Simulation summary

PBE0 run on AlAsSeZn (R3m, rhombohedral), antimony replacing selenium, 1-in-7 replacement finished: calculated E_LUMO − E_HOMO = 0.000 eV
r²SCAN+D3(BJ)+SOC run on Au2Y (I4/mmm, tetragonal) finished: mean density of states in a window of roughly ±0.4 eV centred on EF = 0.352 states/eV per atom
GGA-PBEsol run on MnAlB (C2/m), (010) surface, 8.7 Å film finished: mean density of states in a window of roughly ±0.2 eV centred on EF = 0.532 states/eV per atom, spin polarisation near the Fermi level = -18.92 %, maximum atom-resolved spin moment = 1.917 μ_B
HSE06+D3 run on InSbSe (Pm, monoclinic), two-dimensional crystal, 1L (remark: doubtful) finished: ionization potential = 5.63 eV
GGA-PBEsol run on Sn3SiGe2N8 (Cm) finished: me* = 0.16 m_e
PBEsol+SOC run on FeMn4Ni4Pt (P4/m, tetragonal), (110)-oriented surface, 4.7 Å thin film finished: WF = 4.05 eV
AM05 run on MgZnSnO4 (Imma) finished: me* = 0.28 m_e
HSE run on Mo2Ta5, thin (0001)-oriented layer, approximately 13 Å thick, {111} in cubic notation finished: calculated bandgap energy = 0.00 eV